{"formula": "AlCl3 adsorbed on the clean adatom–rest-atom reconstructed Si(111)-(2×2) surface", "case": "not dissociated, surface concentration 0.65E14 cm-2", "xc": "HSE06-D3//r2SCAN+rVV10", "remark": "the same calculation in r2SCAN+rVV10 missed its lab check", "binding energy relative to ½ Al2Cl6 (negative = more stable than ½ Al2Cl6) [eV]": -1.44}
{"formula": "atomic P on the Ni/Si-terminated NiSi(111) surface", "case": "axes b < a < c, 1.3 P atoms/nm², most stable site", "xc": "BEEF-vdW on rescaled rev-vdW-DF2 geometries", "remark": "the same calculation in rev-vdW-DF2 missed its lab check on pure metals", "adsorption energy of P relative to gas-phase PH3 − 3/2 H2 (negative = exothermic) [eV]": -1.21}
{"formula": "AlMe3 adsorbed on hydroxylated bixbyite Y2O3(111), with 3.1 bridging OH per nm²", "case": "not dissociated, surface concentration 0.52E14 cm-2", "xc": "HSE06-D3//r2SCAN+rVV10", "remark": "not checked against measurements", "E_ads (vs. ½ Al2Me6) [eV]": -2.40}
{"formula": "one neon atom on free-standing single-layer hexagonal BN containing a single nitrogen vacancy", "case": "the relaxed defect's two sides differ, and one is called the upper", "xc": "rev-vdW-DF2 on r2SCAN+rVV10 geometries", "remark": "r2SCAN+rVV10 missed its lab check on the few such cases measured", "adsorption energy (in its physisorption well on the upper side, negative if bound) [eV]": -0.040}
{"formula": "atomic Si on the Al/Ir-terminated IrAl(110) surface", "case": "2.0 Si atoms/nm², most stable site", "xc": "r2SCAN+rVV10 on rescaled rev-vdW-DF2 geometries", "remark": "the same calculation in rev-vdW-DF2 missed its lab check on pure metals", "adsorption energy (Si taken from solid Si, negative if exothermic) [eV]": -0.46}
{"formula": "clean GaAs(001) with the c(4×4)β reconstruction", "case": "reaction As4(g) → As4* (adsorption of a growth species), A = 1.28 nm² per surface cell", "xc": "ωB97M-V//r2SCAN+rVV10", "remark": "not checked against measurements", "adsorption energy E_ad (more negative means stronger binding) [eV]": -0.66}
{"formula": "AlCl3 adsorbed on OH-terminated amorphous SiO2 (4.1 OH nm⁻²)", "case": "not dissociated, surface concentration 0.69E14 cm-2", "xc": "rev-vdW-DF2//r2SCAN+rVV10", "remark": "the same calculation in r2SCAN+rVV10 missed its lab check; one small patch, and a learned potential made the glass; the surface is metastable, as it has a lower form", "binding energy relative to ½ Al2Cl6 (negative = more stable than ½ Al2Cl6) [eV]": -1.02}
{"formula": "AlCl3 adsorbed on AlN(0001) with NH2 on 3/4 of the top Al atoms and NH3 on the remaining 1/4", "case": "not dissociated, surface concentration 1.00E14 cm-2", "xc": "rev-vdW-DF2//r2SCAN+rVV10", "remark": "not checked against measurements; the slab has an unscreened polarization field", "binding energy relative to ½ Al2Cl6 (negative = more stable than ½ Al2Cl6) [eV]": -1.58}
{"formula": "atomic B on the stepped Mo(321) surface", "case": "1.8 B atoms/nm², most stable site", "xc": "rev-vdW-DF2", "remark": "this method missed its lab check on pure metals", "adsorption energy of B relative to gas-phase BH3 − 3/2 H2 (negative = exothermic) [eV]": -1.28}
{"formula": "clean GaP(001)-2×4 with mixed dimers", "case": "reaction P2(g) → P2* (adsorption of a growth species), in-plane supercell area of 2.36 nm²", "xc": "RPBE//r2SCAN+rVV10", "remark": "not checked against measurements; a bond of the slab itself opens", "adsorption energy (negative if bound) [eV]": -2.40}
{"formula": "AlMe3 on the 2×1-reconstructed Ge(100) surface, Cl-terminated with one Cl on each dimer atom", "case": "not dissociated, surface concentration 0.78E14 cm-2", "xc": "r2SCAN+rVV10", "remark": "not checked against measurements; at best metastable, as a reacted form is lower in r2SCAN+rVV10", "E_ads (vs. ½ Al2Me6) [eV]": 0.16}
{"formula": "adatom of fluorine on the (0001)-oriented ruthenium surface", "case": "F at its most stable site, 1.7 atoms/nm²", "xc": "rev-vdW-DF2", "remark": "this method missed its lab check on pure metals", "adsorption energy (F taken from gaseous HF minus ½ H2, negative if exothermic) [eV]": -0.44}